DFT results

* Ba4Sr5Ir (I4/mmm), neutral Sr interstitial, 30-atom cell, from the pure elements: PET-MAD-S 1.6 (machine-learned potential) energy of formation 1.62 eV
* NiYbSb half-Heusler, neutral vacancy on the Yb sublattice, 24-atom supercell: PBEsol near-EF spin polarization -21.32 %, largest atomic spin magnetic moment 0.307 μ_B
* Ga, (010) film, roughly 12 angstroms thick: LDA theoretical bandgap 0.00 eV
* VSCl (C2/m), sheet, number of layers: 2: rVV10 (remark: doubtful: the cells may be in different spin or electronic states, so their differences needn't come from the stated change) theoretical bandgap 0.00 eV
* ZrSi2O6 (C2/c), S-on-O substitution (site 3 of 3), substitution level 1/24: PBEsol theoretical widest gap in the density of states around EF 3.800 eV, theoretical electronic gap between occupied and empty levels 3.800 eV
* GaAgRbF6 (C2): PBEsol shortest nearest-neighbor distance 1.849 Å
* Ga5NAs4 (Imm2), neutral vacancy on the As sublattice (site 2 of 2), 30-atom supercell: LDA electronic DOS in a window of about ±0.4 eV centered on the Fermi energy 0.116 states/eV per atom
* Al3Fe2Ru (P4/mmm): HSE12s electronic DOS in a window of about ±0.4 eV centered on the Fermi energy 0.285 states/eV per atom, near-EF spin polarization -30.64 %, largest atomic spin magnetic moment 2.946 μ_B
* VTiSi4 (C2/m), neutral vacancy on the vanadium sublattice, 36-atom supercell: LDA electronic DOS in a window of about ±0.4 eV centered on the Fermi energy 0.402 states/eV per atom
* VWO4 (Pbcn), (010) surface plane, 11.0 Å thick film: WC (remark: not the ground state; doubtful: it includes the strain energy of another functional's geometry) surface energy per unit area 1.92 J/m2
* Mo2TaN3 (P-31m): GAM (remark: doubtful: it includes the strain energy of another functional's geometry) heat of formation 0.07 eV/atom
* GaNb2C MAX phase (P63/mmc), Si-on-Ga substitution, substitution level 1/8: PBEsol substitution energy -0.06 eV
* Co2Mn (Cmcm): mBEEF electronic DOS in a window of about ±0.2 eV centered on the Fermi energy 1.061 states/eV per atom
* Al4NiY2Si2 (I4/mmm): LDA (remark: doubtful: it includes the strain energy of another functional's geometry) heat of formation -0.66 eV/atom
* Ru3NbGe2 (P4/mmm), (110) surface plane, 4.2 Å thick film: HSE06 (remark: doubtful: it includes the strain energy of another functional's geometry) surface energy per unit area 1.86 J/m2
* MoTa6 (R-3), (10-10) surface plane, 10.5 Å thick film: r²SCAN+rVV10 electron work function 4.45 eV